Simulation summary

At the DFT (r2SCAN) level, an O atom (bonded to 3 Ga; 3.07 Å from the defect) at an O vacancy holding one H (charge +1; as H on metal; the missing O was bonded to 3 Ga; nearest metals Ga at 1.9 Å, Ga at 2.0 Å, Ga at 2.1 Å, Ga at 3.0 Å and Ga at 3.5 Å) in amorphous GaZnO_x (Ga/Zn = 5/1) (remark: not checked against measurements; a learned potential made the glass; without the cell's charged background, about 0.2 eV higher per unit of positive charge; with the core hole its sign may differ) shows an initial-state O 1s binding-energy shift (relative to its element's mean in the defect-free film) of 0.14 eV and an initial-state O 1s binding-energy shift (relative to the same atom without the defect) of 0.21 eV. According to DFT (r2SCAN), an O atom (bonded to 2 In and 1 Ga; 3.16 Å from the defect) at interstitial H (charge -1; as a hydroxyl; nearest metals Zn at 2.6 Å, Zn at 2.7 Å, In at 3.0 Å, Ga at 3.5 Å and In at 3.8 Å) in InGaZnO₄ (amorphous, low density, 4.75 g/cm³) (remark: not checked against measurements; a learned potential made the glass; the structure isn't a minimum in HSE06; metals trap two of the electrons, and in HSE06 such forms are almost never as stable as charge +1; includes a lasting rearrangement of the glass; without the cell's charged background, about 0.2 eV higher per unit of positive charge; with the core hole its sign may differ) has an initial-state O 1s binding-energy shift (relative to its element's mean in the defect-free film) of 0.02 eV and an initial-state O 1s binding-energy shift (relative to the same atom without the defect) of -0.10 eV. At the DFT (r2SCAN) level, an O atom (bonded to 3 In; 3.31 Å from the defect) at an O vacancy (charge +2; the missing O was bonded to 1 In and 2 Ga; nearest metals Ga at 2.6 Å, In at 2.7 Å, In at 2.9 Å, Ga at 2.9 Å and Ga at 3.5 Å) in amorphous InGaO_x (In/Ga = 2/1) (remark: not checked against measurements; a learned potential made the glass; includes a lasting rearrangement of the glass; without the cell's charged background, about 0.2 eV higher per unit of positive charge; with the core hole its sign may differ) shows an initial-state O 1s binding-energy shift (relative to its element's mean in the defect-free film) of 0.05 eV and an initial-state O 1s binding-energy shift (relative to the same atom without the defect) of -0.15 eV. According to DFT (r2SCAN), an O atom (bonded to 3 In and 1 Ga; 2.51 Å from the defect) at an O vacancy holding two H (charge +2; as one H on metal and a hydroxyl; the missing O was bonded to 1 In and 2 Ga; nearest metals Ga at 1.9 Å, In at 2.1 Å, Ga at 2.5 Å, In at 3.1 Å and Ga at 3.5 Å) in a-InGaZnO (In:Ga:Zn = 2:3:1) (remark: not checked against measurements; a learned potential made the glass; without the cell's charged background, about 0.2 eV higher per unit of positive charge; with the core hole its sign may differ) has an initial-state O 1s binding-energy shift (relative to its element's mean in the defect-free film) of 0.70 eV and an initial-state O 1s binding-energy shift (relative to the same atom without the defect) of 0.65 eV. At the DFT (r2SCAN) level, an O atom (bonded to 3 In and 1 Ga; 3.90 Å from the defect) at an O vacancy holding one H (charge +1; as H on metal; the missing O was bonded to 1 In, 1 Ga and 1 Zn; nearest metals Ga at 1.8 Å, In at 2.1 Å, Zn at 2.3 Å, Ga at 3.1 Å and In at 3.7 Å) in amorphous In-Ga-Zn oxide (In:Ga:Zn = 3:2:1) (remark: not checked against measurements; a learned potential made the glass; without the cell's charged background, about 0.2 eV higher per unit of positive charge; with the core hole its sign may differ) shows an initial-state O 1s binding-energy shift (relative to its element's mean in the defect-free film) of 0.27 eV and an initial-state O 1s binding-energy shift (relative to the same atom without the defect) of 0.03 eV. At the DFT (r2SCAN) level, an O atom (bonded to 1 In, 1 Ga and 1 Zn; 3.94 Å from the defect) at an O vacancy (charge +2; the missing O was bonded to 1 In and 2 Ga; nearest metals Ga at 1.7 Å, Ga at 2.2 Å, In at 2.3 Å, Zn at 3.1 Å and In at 3.3 Å) in amorphous In-Ga-Zn oxide (In:Ga:Zn = 2:1:1) (remark: not checked against measurements; a learned potential made the glass; includes a lasting rearrangement of the glass; without the cell's charged background, about 0.2 eV higher per unit of positive charge; with the core hole its sign may differ) shows an initial-state O 1s binding-energy shift (relative to its element's mean in the defect-free film) of -0.09 eV and an initial-state O 1s binding-energy shift (relative to the same atom without the defect) of 0.30 eV. According to DFT (r2SCAN), an O atom (neighbours Zn at 1.90 Å (which has 4 O), Zn at 1.90 Å (4 O), Zn at 2.00 Å (4 O), Zn at 2.05 Å (4 O)) in a-InGaZnO (In:Ga:Zn = 5:1:6) (pristine, quenched model 6) (remark: not checked against measurements; a learned potential made the glass) has an initial-state O 1s binding-energy shift (relative to its element's mean in the defect-free film) of -0.05 eV. At the DFT (r2SCAN) level, an O atom (bonded to 1 In and 2 Ga; 3.02 Å from the defect) at an O vacancy holding one H (charge -1; as H on metal; the missing O was bonded to 1 In and 2 Ga; nearest metals Ga at 1.4 Å, Ga at 1.6 Å, In at 2.4 Å, Ga at 2.9 Å and Ga at 3.4 Å) in amorphous InGaO_x (In/Ga = 1/5) (remark: not checked against measurements; a learned potential made the glass; metals trap two of the electrons, and in HSE06 such forms are almost never as stable as charge +1; without the cell's charged background, about 0.2 eV higher per unit of positive charge; with the core hole its sign may differ) shows an initial-state O 1s binding-energy shift (relative to its element's mean in the defect-free film) of -0.22 eV and an initial-state O 1s binding-energy shift (relative to the same atom without the defect) of -0.20 eV. At the DFT (r2SCAN) level, an O atom (bonded to 3 In and 1 Zn; 3.71 Å from the defect) at an O vacancy (charge 0; the missing O was bonded to 2 In and 1 Ga; nearest metals Ga at 1.5 Å, In at 1.6 Å, In at 2.3 Å, In at 3.2 Å and In at 3.5 Å) in amorphous In-Ga-Zn oxide (In:Ga:Zn = 10:1:1) (remark: not checked against measurements; a learned potential made the glass; with the core hole its sign may differ) shows an initial-state O 1s binding-energy shift (relative to its element's mean in the defect-free film) of -0.18 eV and an initial-state O 1s binding-energy shift (relative to the same atom without the defect) of 0.07 eV. At the DFT (r2SCAN) level, an O atom (bonded to 2 Ga and 1 Zn; 3.05 Å from the defect) at an O vacancy (charge 0; the missing O was bonded to 1 In and 2 Zn; nearest metals Zn at 1.8 Å, In at 1.8 Å, Zn at 1.8 Å, In at 3.4 Å and In at 3.4 Å) in a-InGaZnO (In:Ga:Zn = 1:3:2) (remark: not checked against measurements; a learned potential made the glass; with the core hole its sign may differ) shows an initial-state O 1s binding-energy shift (relative to its element's mean in the defect-free film) of 0.24 eV and an initial-state O 1s binding-energy shift (relative to the same atom without the defect) of 0.17 eV. At the DFT (r2SCAN) level, an O atom (bonded to 2 In and 1 Ga; 2.28 Å from the defect) at an O vacancy (charge +2; the missing O was bonded to 4 In; nearest metals In at 2.1 Å, In at 2.2 Å, In at 2.2 Å, In at 2.2 Å and Ga at 3.4 Å) in amorphous InGaO_x (In/Ga = 1/1) (remark: not checked against measurements; a learned potential made the glass; without the cell's charged background, about 0.2 eV higher per unit of positive charge; with the core hole its sign may differ) shows an initial-state O 1s binding-energy shift (relative to its element's mean in the defect-free film) of 0.25 eV and an initial-state O 1s binding-energy shift (relative to the same atom without the defect) of 0.68 eV. At the DFT (r2SCAN) level, an O atom (bonded to 2 Ga and 1 Zn; 2.97 Å from the defect) at an O vacancy with one H 3.7 Å away (charge -1; as H on metal; the missing O was bonded to 1 Ga and 3 Zn; the metals nearest to the vacant site are Ga at 1.3 Å, Ga at 1.7 Å, Zn at 2.3 Å, Zn at 3.3 Å and Zn at 3.4 Å) in amorphous In-Ga-Zn oxide (In:Ga:Zn = 1:3:6) (remark: not checked against measurements; a learned potential made the glass; metals trap two of the electrons, and in HSE06 such forms are almost never as stable as charge +1; without the cell's charged background, about 0.2 eV higher per unit of positive charge; with the core hole its sign may differ) shows an initial-state O 1s binding-energy shift (relative to its element's mean in the defect-free film) of -0.24 eV and an initial-state O 1s binding-energy shift (relative to the same atom without the defect) of -0.07 eV. According to DFT (r2SCAN), an O atom (bonded to 1 In and 2 Ga; 3.68 Å from the defect) at interstitial H (charge -1; as H on metal; nearest metals Ga at 1.6 Å, Zn at 1.8 Å, Ga at 2.8 Å, Ga at 2.9 Å and Ga at 3.0 Å) in a-InGaZnO (In:Ga:Zn = 1:4:1) (remark: not checked against measurements; a learned potential made the glass; usually not the lowest form at this charge; without the cell's charged background, about 0.2 eV higher per unit of positive charge; with the core hole its sign may differ) has an initial-state O 1s binding-energy shift (relative to its element's mean in the defect-free film) of -0.42 eV and an initial-state O 1s binding-energy shift (relative to the same atom without the defect) of -0.06 eV. According to DFT (r2SCAN), an O atom (bonded to 1 In and 2 Ga; 2.54 Å from the defect) at interstitial H (charge -1; as H on metal; nearest metals Ga at 1.6 Å, Ga at 2.2 Å, Ga at 2.6 Å, In at 2.8 Å and Ga at 3.1 Å) in amorphous In-Ga oxide (In:Ga = 1:2) (remark: not checked against measurements; a learned potential made the glass; usually not the lowest form at this charge; without the cell's charged background, about 0.2 eV higher per unit of positive charge; with the core hole its sign may differ) has an initial-state O 1s binding-energy shift (relative to its element's mean in the defect-free film) of -0.27 eV and an initial-state O 1s binding-energy shift (relative to the same atom without the defect) of -0.04 eV. At the DFT (r2SCAN) level, an O atom (bonded to 1 In and 2 Ga; 2.82 Å from the defect) at interstitial H (charge -1; as H on metal; nearest metals Zn at 1.7 Å, In at 1.9 Å, Zn at 2.5 Å, Ga at 2.9 Å and In at 3.2 Å) in a-InGaZnO (In:Ga:Zn = 5:1:3) (remark: not checked against measurements; a learned potential made the glass; usually not the lowest form at this charge; without the cell's charged background, about 0.2 eV higher per unit of positive charge; with the core hole its sign may differ) shows an initial-state O 1s binding-energy shift (relative to its element's mean in the defect-free film) of 0.56 eV and an initial-state O 1s binding-energy shift (relative to the same atom without the defect) of -0.04 eV. According to DFT (r2SCAN), an O atom (bonded to 2 In and 1 Ga; 3.99 Å from the defect) at an O vacancy holding one H (charge +1; as H on metal; the missing O was bonded to 2 In and 1 Zn; nearest metals In at 2.0 Å, Zn at 2.1 Å, In at 2.1 Å, Zn at 2.9 Å and Ga at 3.6 Å) in a-InGaZnO (In:Ga:Zn = 2:1:2) (remark: not checked against measurements; a learned potential made the glass; without the cell's charged background, about 0.2 eV higher per unit of positive charge; with the core hole its sign may differ) has an initial-state O 1s binding-energy shift (relative to its element's mean in the defect-free film) of -0.03 eV and an initial-state O 1s binding-energy shift (relative to the same atom without the defect) of 0.00 eV. According to DFT (r2SCAN), an O atom (bonded to 2 In and 1 Zn; 3.49 Å from the defect) at interstitial H (charge +1; as a hydroxyl; nearest metals Ga at 2.5 Å, In at 2.6 Å, In at 2.7 Å, Ga at 2.9 Å and Zn at 3.0 Å) in a-InGaZnO (In:Ga:Zn = 1:1:2) (remark: not checked against measurements; a learned potential made the glass; without the cell's charged background, about 0.2 eV higher per unit of positive charge; with the core hole its sign may differ) has an initial-state O 1s binding-energy shift (relative to its element's mean in the defect-free film) of -0.03 eV and an initial-state O 1s binding-energy shift (relative to the same atom without the defect) of 0.06 eV. According to DFT (r2SCAN), an O atom (bonded to 1 In and 2 Ga; 2.46 Å from the defect) at interstitial H (charge -1; as H on metal; nearest metals In at 1.7 Å, Ga at 2.4 Å, Ga at 2.9 Å, In at 2.9 Å and In at 3.2 Å) in a-InGaZnO (In:Ga:Zn = 3:1:1) (remark: not checked against measurements; a learned potential made the glass; usually not the lowest form at this charge; without the cell's charged background, about 0.2 eV higher per unit of positive charge; with the core hole its sign may differ) has an initial-state O 1s binding-energy shift (relative to its element's mean in the defect-free film) of 0.34 eV and an initial-state O 1s binding-energy shift (relative to the same atom without the defect) of 0.32 eV. At the DFT (r2SCAN) level, an O atom (bonded to 2 In and 2 Zn; 2.97 Å from the defect) at an O vacancy (charge 0; the missing O was bonded to 1 In, 1 Ga and 1 Zn; nearest metals Ga at 1.7 Å, Zn at 1.7 Å, In at 2.2 Å, In at 3.0 Å and Zn at 3.3 Å) in amorphous In-Ga-Zn oxide (In:Ga:Zn = 2:1:3) (remark: not checked against measurements; a learned potential made the glass; with the core hole its sign may differ) shows an initial-state O 1s binding-energy shift (relative to its element's mean in the defect-free film) of 0.24 eV and an initial-state O 1s binding-energy shift (relative to the same atom without the defect) of 0.08 eV. According to DFT (r2SCAN), an O atom (bonded to 3 In and 1 Ga; 3.04 Å from the defect) at interstitial H (charge +1; as a hydroxyl; nearest metals In at 2.7 Å, In at 2.7 Å, In at 2.8 Å, In at 2.9 Å and In at 3.0 Å) in amorphous InGaO_x (In/Ga = 3/1) (remark: not checked against measurements; a learned potential made the glass; includes a lasting rearrangement of the glass; without the cell's charged background, about 0.2 eV higher per unit of positive charge; with the core hole its sign may differ) has an initial-state O 1s binding-energy shift (relative to its element's mean in the defect-free film) of -0.09 eV and an initial-state O 1s binding-energy shift (relative to the same atom without the defect) of 0.17 eV. According to DFT (r2SCAN), an O atom (bonded to 1 Ga and 3 Zn; 2.65 Å from the defect) at interstitial H (charge -1; as H on metal; nearest metals In at 1.8 Å, Zn at 2.0 Å, Ga at 2.7 Å, In at 2.8 Å and Zn at 2.9 Å) in a-InGaZnO (In:Ga:Zn = 3:1:2) (remark: not checked against measurements; a learned potential made the glass; usually not the lowest form at this charge; includes a lasting rearrangement of the glass; without the cell's charged background, about 0.2 eV higher per unit of positive charge; with the core hole its sign may differ) has an initial-state O 1s binding-energy shift (relative to its element's mean in the defect-free film) of -0.17 eV and an initial-state O 1s binding-energy shift (relative to the same atom without the defect) of 0.10 eV. At the DFT (r2SCAN) level, an O atom (bonded to 3 In; 2.81 Å from the defect) at interstitial H (charge -1; as H on metal; nearest metals In at 1.9 Å, In at 2.0 Å, In at 2.8 Å, Zn at 3.0 Å and In at 3.2 Å) in amorphous InZnO_x (In/Zn = 5/1) (remark: not checked against measurements; a learned potential made the glass; usually not the lowest form at this charge; includes a lasting rearrangement of the glass; without the cell's charged background, about 0.2 eV higher per unit of positive charge; with the core hole its sign may differ) shows an initial-state O 1s binding-energy shift (relative to its element's mean in the defect-free film) of -0.03 eV and an initial-state O 1s binding-energy shift (relative to the same atom without the defect) of -0.03 eV. At the DFT (r2SCAN) level, an O atom (bonded to 4 Zn; to 1 In and 3 Zn without the defect; 3.93 Å from the defect) at an O vacancy with one H 3.5 Å away (charge -1; as H on metal; the missing O was bonded to 1 In and 3 Zn; the metals nearest to the vacant site are In at 1.6 Å, Zn at 1.9 Å, Zn at 2.6 Å, Zn at 2.6 Å and Zn at 3.0 Å) in amorphous InZnO_x (In/Zn = 1/5) (remark: not checked against measurements; a learned potential made the glass; metals trap two of the electrons, and in HSE06 such forms are almost never as stable as charge +1; includes a lasting rearrangement of the glass; without the cell's charged background, about 0.2 eV higher per unit of positive charge; with the core hole its sign may differ) shows an initial-state O 1s binding-energy shift (relative to its element's mean in the defect-free film) of 0.03 eV and an initial-state O 1s binding-energy shift (relative to the same atom without the defect) of -0.22 eV. At the DFT (r2SCAN) level, an O atom (bonded to 4 In; 3.07 Å from the defect) at an O vacancy with one H 4.0 Å away (charge -1; as H on metal; the missing O was bonded to 4 In; the metals nearest to the vacant site are In at 1.7 Å, In at 1.9 Å, In at 2.0 Å, Zn at 3.7 Å and Ga at 3.8 Å) in a-InGaZnO (In:Ga:Zn = 4:1:1) (remark: not checked against measurements; a learned potential made the glass; metals trap two of the electrons, and in HSE06 such forms are almost never as stable as charge +1; without the cell's charged background, about 0.2 eV higher per unit of positive charge; with the core hole its sign may differ) shows an initial-state O 1s binding-energy shift (relative to its element's mean in the defect-free film) of 0.07 eV and an initial-state O 1s binding-energy shift (relative to the same atom without the defect) of 0.12 eV.